DFT results

Zr2AsSe in P6_3/mmc
functional: DFT-r2SCAN
cell volume per atom: 21 Å³ per atom